Computed values

formula, system, theory, remark, mean optical permittivity
m-phase HfO₂ (P21/c) containing silicon at 3.12% and tin at 3.12% of all cations, "stress-free, one quasi-random Hf30SiSnO64 cell", r2SCAN meta-GGA, not checked against measurements, 4.50
m-HfO₂ (space group P21/c) with substitutional Ta at 12.5% of cation sites and N at 6.25% of anion sites, "stress-free, one quasi-random Hf28Ta4O60N4 cell", r2SCAN+rVV10, not checked against measurements, 4.92
"P21/c HfO₂ with 18.8% of the cations replaced by Dy, charge-balanced by O vacancies at 4.69% site concentration", "stress-free, one quasi-random Hf26Dy6O61 cell", r2SCAN meta-GGA, not checked against measurements, 4.38
"cation–anion codoped Pca2₁ ZrO₂ (Al on 6.25% of cation sites, F on 3.12% of anion sites)", "stress-free, one quasi-random Zr30Al2O62F2 cell", DFT-LDA, not checked against measurements, 5.31
"Ti-doped m-Hf₀.₅Zr₀.₅O₂ (P21/c), 18.8 cat% Ti", "stress-free, one quasi-random Hf13Zr13Ti6O64 cell", r2SCAN meta-GGA, not checked against measurements, 5.01
tetragonal (P42/nmc) Hf0.5Zr0.5O2 with uncompensated vacancies on 1.56% of the O sites, "clamped to the polar phase's (111) plane at +2% biaxial strain, in its own lowest orientation, one quasi-random Hf16Zr16O63 cell", r2SCAN+rVV10, "not checked against measurements; the tetragonal cell is distorted, and is tetragonal only on average", 5.04
polar orthorhombic (Pca21) Hf0.5Zr0.5O2 with Nb on 12.5% of the cation sites and compensating vacancies on 3.12% of the cation sites, "stress-free, one quasi-random Zr14Hf13Nb4O64 cell", r2SCAN+rVV10, not checked against measurements, 5.05
tetragonal P42/nmc phase of Hf₀.₇₅Zr₀.₂₅O₂ with 3.12% of the O sublattice left vacant without charge compensation, "stress-free, one quasi-random Hf24Zr8O62 cell", DFT (PBEsol), not checked against measurements, 5.75
m-Hf₀.₅Zr₀.₅O₂ (space group P21/c) with substitutional Al at 3.12% and Y at 3.12% of cation sites plus charge-compensating vacancies at 1.56% of O sites, "stress-free, one quasi-random Hf15Zr15AlYO63 cell", r2SCAN meta-GGA, not checked against measurements, 4.62
P42/nmc tetragonal HfO₂ containing 12.5% titanium on the metal sites, "stress-free, one quasi-random Hf28Ti4O64 cell", DFT (PBEsol), "not checked against measurements; the tetragonal cell is distorted, and is tetragonal only on average; the cell is held, and may deform if free", 5.34
P42/nmc tetragonal HfO₂ containing 3.12% silicon on the metal sites, "stress-free, one quasi-random Hf31SiO64 cell", DFT (PBEsol), "not checked against measurements; the cell is held, and may deform if free", 5.13
m-HfO₂ (space group P21/c) with substitutional Y at 12.5% and Ce at 6.25% of cation sites plus charge-compensating vacancies at 3.12% of O sites, "stress-free, one quasi-random Hf26Y4Ce2O62 cell", r2SCAN meta-GGA, not checked against measurements, 4.53
"yttrium and tantalum co-doped tetragonal-phase HfO₂ (P42/nmc), at 3.12% and 3.12% of cation sites, respectively", "stress-free, one quasi-random Hf30YTaO64 cell", DFT-LDA, "not checked against measurements; the cell is held, and may deform if free", 5.23
"polar orthorhombic (Pca21) HfO2 with Ce on 12.5% of the cation sites, with the dopants filling adjacent cation planes in turn, normal to the polar phase's c axis", "stress-free, Hf28Ce4O64 cell", HSE06 hybrid DFT, not checked against measurements, 4.57
Ga-substituted polar orthorhombic Hf₀.₅Zr₀.₅O₂ with Ga on 18.8% of cation sites and 4.69% of the O sites vacant to compensate it, "stress-free, one quasi-random Hf13Zr13Ga6O61 cell", DFT-LDA, not checked against measurements, 5.11
tetragonal (P42/nmc) ZrO2 with Gd on 18.8% of the cation sites and compensating vacancies on 4.69% of the O sites, "stress-free, one quasi-random Zr26Gd6O61 cell", HSE06 hybrid DFT, "not checked against measurements; the tetragonal cell is distorted, and is tetragonal only on average; nearer to cubic than to tetragonal", 4.54